Calculated properties

Calculations on ZrGe2SiO8 [Cmmm, no. 65] with r2SCAN yield an energy relative to the Cmm2 order of -16.17 meV/atom.